Calculated properties

Calculations on diffusion of the pair of substitutional Ti and a vacancy on Ni sites along the (110) twin boundary in MnP-type NiSi with RPBE (remark: not checked against measurements) yield a segregation energy referenced to the identical defect in bulk NiSi (negative values favor segregation) of -1.20 eV.